Calculated properties

crystal & symmetry & system & method & remark & result \\
\hline
CaMgLa2 & P4mm, No. 99 & neutral lanthanum-on-calcium antisite defect (La_{Ca}), 32-atom cell & DFT (PBEsol) & - & density of electronic states g(E) within roughly 0.4 eV on either side of the Fermi level 1.210 states/eV per atom \\
Co2Ag & P-3m1, No. 164 & - & MACE-MPA-0 (machine-learned potential) & - & min. optical phonon freq. at Γ (imag. as negative) 38.76 1/cm \\
Sc4Ga2O & I4/mmm, No. 139 & - & DFT (PBEsol) & - & cell volume per atom 18.0 A^3/atom \\
CdZn3Se4 & Pmm2, No. 25 & lithium at the zinc position (Li_{Zn}) (site 2 of 2), 1 in 12 & DFT-LDA & doubtful: it includes the strain energy of another functional's geometry & substitutional energy -0.02 eV \\
La2PdNiCu & P21/m & (010) surface, 4.1 Å film & HSE06 hybrid DFT & doubtful: it includes the strain energy of another functional's geometry & surface energy γ 0.99 J/m^2 \\
LaRhSb2 & C2/m, No. 12 & nickel at the rhodium position (Ni_{Rh}), 1 in 8 & r2SCAN meta-GGA & - & cell length a 6.349 Å; unit-cell parameter b 6.370 Å; length of lattice vector c 10.53 Å; mean dopant–neighbour distance over the 4 closest atoms 2.526 Å; lattice volume change on a per-atom basis 0.091 % \\
CrPd5P & P4/mmm & neutral Pd vacancy (12-fold site), 28-atom cell & DFT (PBEsol) & - & density of electronic states g(E) within roughly 0.4 eV on either side of the Fermi level 0.718 states/eV per atom; degree of spin polarisation around E_F 66.99 %; total magnetic moment per cell 13.5 μ_B; largest on-site spin moment 3.228 μ_B \\
La6In2N & - & (111) film, about 12 Å thick (on the ordered crystal's own axes) & vdW-DF & - & density of electronic states g(E) within roughly 0.2 eV on either side of the Fermi level 1.207 states/eV per atom \\
Cd5Hg2Te7 & Cm, No. 8 & selenium at the tellurium position (Se_{Te}) (site 3 of 7), 1 in 21 & BEEF-vdW & doubtful: it includes the strain energy of another functional's geometry & substitutional energy -0.20 eV \\
YbCo2 & Fd-3m & neutral Yb vacancy, 24-atom cell & r2SCAN meta-GGA & 4f moments left out & density of electronic states g(E) within roughly 0.4 eV on either side of the Fermi level 0.857 states/eV per atom; degree of spin polarisation around E_F -70.30 %; total magnetic moment per cell 23.38 μ_B; largest on-site spin moment 1.778 μ_B \\
(001) orthorhombic YPdAl surface & - & 11.5 Å film & DFT (PBEsol) & - & electron work function 3.32 eV \\
Ca4MgTe5 & R-3m, No. 166 & neutral calcium vacancy (V_{Ca}) (site 2 of 2), 30-atom cell, from the pure elements & PET-MAD-S 1.6 (machine-learned potential) & - & formation energy 5.01 eV \\
YIr6Ge3Si & P-6m2, No. 187 & neutral silicon-on-germanium antisite defect (Si_{Ge}), 33-atom cell & HSE06 hybrid DFT & - & density of electronic states g(E) within roughly 0.4 eV on either side of the Fermi level 0.244 states/eV per atom \\
Rb2MgMnF6 & P4/mmm, No. 123 & neutral rubidium interstitial (Rb_{i}), 30-atom cell & r2SCAN meta-GGA & not the ground state & total magnetic moment per cell 14 μ_B; largest on-site spin moment 4.380 μ_B \\
Co2Al3 & I4/mmm & neutral Al vacancy (next to 9 Al and 5 Co), 25-atom cell, Al-rich & DFT-LDA & doubtful: it includes the strain energy of another functional's geometry & formation energy 1.98 eV \\
YSi3 & I4/mmm & Lu substituting for Y (17-fold site), 1 in 8 & PBEsol+SOC & - & substitutional energy 0.29 eV \\